Ti4Cr2CN (P-3m1), neutral N vacancy, 32-atom cell | PBE | mean outward displacement of first-shell atoms from the defect site: 0.057 Å | displacement d_max of the most displaced host atom: 0.059 Å
(110) orthorhombic GeSiO4 surface (C2221), 10.2 Å thick film | SevenNet-l3i5 (machine-learned potential) | surface energy σ: 1.02 J/m^2
(010) orthorhombic SrSnS3 surface (Pnma), 3.9 Å thick film | PBE0@PBE | calculated band gap: 4.49 eV
hexagonal BN (P-6m2) | GLLB-SC (remark: doubtful) | directionally averaged hole effective mass (harmonic mean): 1.682 mₑ
(001) monoclinic Co3Se4 surface (C2/m), 10.6 Å thick film | PBEsol | total magnetic moment per atom: 0.08 μ_B/atom
(11-20) hexagonal HfZrC2 surface (P-6m2), 10.0 Å thick film | PW91 (remark: doubtful: it includes the strain energy of another functional's geometry) | surface energy σ: 3.48 J/m^2
PtNi3GeSi (P3m1), Pd substituting for Pt (10-fold site), 16.7% Pd | PBE | near-Fermi-level density of states (DOS, window half-width ≈ 0.4 eV): 0.487 states/eV per atom
(100) orthorhombic InGaSTe surface (Pmn21), 8.2 Å thick film | PBE | EA: 4.88 eV